First-principles data

When PbSiO3 [Pm-3m] is calculated with DFT-LDA, the minimum optical phonon frequency ω_min at the Γ point (imaginary modes negative) is 150.0 cm-1, the mean high-frequency relative permittivity is 5.905, the n_∞ (orientational average) is 2.430 and the double refraction (n_e − n_o) is 0.000. In experiments on PbSiO3 (alamosite, P2/c), the size of the birefringence is 0.021 (single crystal, at 589 nm). In experiments on PbSiO3 (amorphous), the refractive index is 1.915 (at 589 nm).